Computed values

| compound | case | theory | remark | electron barrier Φe at the interface with negative bound polarization charge [eV] | electron SBH at the interface on the head side of the polarization vector [eV] | EF − EV at the interface that the polarisation points away from [eV] | p-type Schottky barrier with polarisation pointing towards the interface [eV] |
|---|---|---|---|---|---|---|---|
| shorted metal-ferroelectric-metal structure of Pca2_1 ZrO2(111) with Ru(0001) as top and bottom electrodes | 6 cation planes thick, hcp Ru strained to fit the film, abrupt single-domain model, polarization counted from cubic fluorite, with 1/2 O removed and 1/2 F added for each outermost cation at its top interface, polarized away from the top interface | TASK on r²SCAN+rVV10 geometries | the same calculation in HSE06 missed its lab check | 1.73 | 2.22 | 3.35 | 2.86 |
| metal-ferroelectric-metal stack of (001)-oriented P4mm BaTiO3 and Pt(001) electrodes at zero bias | BaO-terminated, 17 cation planes thick, fcc Pt electrodes lattice-matched to the film, sharp monodomain model, top interface's terminal cations fully replaced by Sr, P pointing down, away from the top interface | PBEsol with a finer k-mesh on r²SCAN+rVV10 geometries | the same calculation in HSE06 missed its lab check | 0.74 | 1.01 | 1.09 | 0.82 |
| a shorted capacitor of polar (Pca21) HfO2 (001) between W(110) electrodes | 8 cation planes thick, bcc W strained to fit the film, abrupt single-domain model, polarization counted from cubic fluorite, with 1/2 O added and 1/2 H added for each outermost cation at its top interface, polarized toward the top interface | PBEsol on r²SCAN+rVV10 geometries | the same calculation in HSE06 missed its lab check | 1.56 | 1.80 | 2.83 | 2.58 |